a parallel-plate capacitor of wurtzite-type Al$_{0.67}$Sc$_{0.33}$N(0001) with both Pt(111) plates grounded (8 cation planes thick, ordered alloy with zigzag chains of the rarer cation, fcc Pt strained to fit the film, abrupt single-domain model, with 1/3 N added for each outermost cation at its top interface, polarized away from the top interface) was studied in PBEsol on r2SCAN+rVV10 geometries (remark: not checked against measurements; includes any change in the interface's reconstruction), where its ΔE vs. the stoichiometric interface (ref. N$_{2}$, 0 K, uncorrected) equals 0.62 eV per N added.

Within RPBE on r2SCAN+rVV10 geometries, a parallel-plate capacitor of wurtzite-type Al$_{0.67}$Sc$_{0.33}$N(0001) with both Al(111) plates grounded (8 cation planes thick, ordered alloy with zigzag chains of the rarer cation, fcc Al strained to fit the film, abrupt single-domain model, with 2/3 N added for each outermost cation at its top interface, polarized toward the top interface) (remark: not checked against measurements; an electrode reconstructed; an electrode reconstructed in the reference capacitor; includes any change in the interface's reconstruction) is found to have a ΔE vs. the stoichiometric interface (ref. N$_{2}$, 0 K, uncorrected) of -1.83 eV per N added.

the TiN/o-Hf$_{0.5}$Zr$_{0.5}$O$_{2}$/TiN stack in short circuit ((001)-oriented Pca2_1 film, Ti-terminated (111) electrodes) (8-cation-layer single-domain film, chemically ordered alloy, rock-salt TiN electrodes strained to match it, abrupt interfaces, polarization relative to cubic fluorite, N-enriched top interface (1/2 atom added per outermost cation), polarized toward the top electrode) was studied in r2SCAN+rVV10 (remark: not checked against measurements; the reference film became distorted at an interface; includes any change in the interface's reconstruction), where its ΔE vs. the stoichiometric interface (ref. N$_{2}$, 0 K, uncorrected) equals -3.80 eV per N added.

a shorted capacitor of wurtzite Al0.67Sc0.33N (0001) between Mo(110) electrodes (8 cation planes thick, ordered alloy with zigzag chains of the rarer cation, bcc Mo strained to fit the film, abrupt single-domain model, with 1 N added for each outermost cation at its top interface, polarized toward the top interface) was studied in r2SCAN+rVV10 (remark: not checked against measurements; includes any change in the interface's reconstruction), where its ΔE vs. the stoichiometric interface (ref. N$_{2}$, 0 K, uncorrected) equals -1.85 eV per N added.